DFT results

When the reaction MoOF4 → MoOF4* (between the inhibitors) at a full inhibitor layer of butanethiol (bound by BuSH → C4H9S* + ½ H2; 6.1 per nm²), less one molecule per cell, on bare W(110) surface (1.48 nm² supercell) is calculated with rev-vdW-DF2//r2SCAN+rVV10 (remark: not checked against measurements; the reference layer relaxed to a lower form; the top may be a constrained point on the way into the layer), the transition-state energy (relative to the separated reactants) is -1.17 eV.